1. amorphous SiO2 with 4.1 OH per nm², band of the bend of OH bonded to Si (mixed with the motion of the slab's own bonds; Si-O stretch of OH bonded to Si; the 2nd highest in wavenumber of 3 such; one mode per cell) at the reacting site after the step O-H* + SiMe3Cl → O-SiMe3* + HCl, 1.5 nm² cell: r²SCAN+rVV10 (remark: one small patch, and a learned potential made the glass; the product may have lower forms) participation of the named motion in the band 43 %
2. p(2×2) asymmetric-dimer phase of bare Si(100), band of the rock of CH3 bonded to N (mixed with the rock of CH3 bonded to C; rock of CH2 bonded to C and N; the higher in wavenumber of 2 such; 3 modes per cell) at the reacting site after the step Hf(NEtMe)4 → Hf(NEtMe)3* + NEtMe*, 1.2 nm² cell: r²SCAN+rVV10 (remark: the product may have lower forms) participation of the named motion in the band 31 %